Computed values

formula	symmetry	system	theory	remark	result
Hf2ZrTiPt4S16	C2/m	-	r²SCAN+D3(BJ)	doubtful: the cell and its end members may not have kept one structure	energy of mixing from HfZrPt2S8 and HfTiPt2S8 in the P2/m structure -0.374 meV/atom
Mn2HfWO8	Cmmm	N_O (next to 2 Mn and 1 W), 1-in-16 replacement	B3LYP	not the ground state; doubtful: the moment doesn't fit the electron count, so bands are partly filled on this k-mesh	net spin moment of the cell 14.5 μB; largest spin moment on one atom 3.677 μB
BaV3O8	P2_1/m	La_Ba, 1-in-4 replacement	DFT-PBEsol	-	substitution energy -0.02 eV
ZrPdSb	Pnma	(001) surface, 4.0 Å film	DFT-HSE06	-	density of states within about 0.2 eV of the Fermi level 0.540 states/eV per atom